r2SCAN+rVV10 run on GeBi2Te4 (space group R-3m) finished: formation energy from the elements = -0.2 eV per atom [measured: formation enthalpy = -149.8 kJ/mol (298 K, EMF)]
HSE06 run on Be2ZnHgS4 (space group P-42m) finished: formation energy from the elements = -0.8 eV per atom
PET-OMAD-S (machine-learned potential) run on CuAl3 (space group C2/c) finished: formation energy from the elements = 0.0 eV per atom
HSE06+D3(BJ) run on BiSc3Se6 (space group Pm) finished: formation energy from the elements = -1.6 eV per atom
BEEF-vdW run on LaGa6Pd (space group P4/mmm) finished: formation energy from the elements = -0.5 eV per atom
HSE06 run on AgCu (space group P63/mmc) (remark: doubtful: it includes the strain energy of another functional's geometry) finished: formation energy from the elements = 0.3 eV per atom
LDA run on TiNbRu3Ag (space group Amm2) (remark: doubtful: it includes the strain energy of another functional's geometry) finished: formation energy from the elements = -0.1 eV per atom
PBEsol run on SrCa4O5 (space group C2/m) finished: formation energy from the elements = -3.0 eV per atom
N12 run on Co5Ga (space group Cmmm) finished: formation energy from the elements = -0.1 eV per atom
MACE-MPA-0 (machine-learned potential) run on CsAuHgTe2 (space group Cmme) finished: formation energy from the elements = -0.5 eV per atom
PBEsol run on Ni4BC (space group P4/mmm) finished: formation energy from the elements = 0.0 eV per atom
LDA run on Lu2Si2O7 (lutetium pyrosilicate) (space group C2/m) (remark: doubtful: it includes the strain energy of another functional's geometry) finished: formation energy from the elements = -3.5 eV per atom